Calculated properties

1. SnNbS2Se2 in P3m1: LDA density of states within about 0.2 eV of the Fermi level 0.523 states/eV per atom